DFT results

| Compound | Case | Theory | Remark | Result |
|---|---|---|---|---|
| hydroxylated monoclinic HfO2(-111), with 2.3 terminal OH and 2.3 bridging OH per nm² | surface Hf atom (bonded to 6 O, and to S of the adsorbate; 2.0 Å below the adsorbate-free surface's top heavy atom; one of 2 alike) beside the adsorbed product of the step OH* + EtSH → SEt* + H2O, coverage 0.76 per nm² | PBEsol ΔSCF on r2SCAN+rVV10 geometries | its lab check passed, but had no case like this; the product may have lower forms; less sure for a transition metal in a compound | EB(Hf 4f7/2) − EB(substrate Hf 4f7/2) -0.03 eV |
| α-cristobalite SiO2(101) with 4.9 single silanols per nm² | Hf atom (in C7H13HfN2; bonded to 2 N and 5 C, and to O of the surface) of the adsorbed product of the step O-Hf(C5H5)(NMe2)2* + NH3 → O-Hf(C5H5)(NH2)(NMe2)* + HNMe2 (earlier: HfCp(NMe2)3 binds at O-H and loses NMe2 as HNMe2), coverage 0.61 per nm² | PBEsol ΔSCF on r2SCAN+rVV10 geometries | not checked against measurements; the product may have lower forms; less sure for a transition metal in a compound | shift in Hf 4f7/2 binding energy from that of Hf bound to 3 N and 5 C in tris(dimethylamido)cyclopentadienylhafnium vapour 1.25 eV |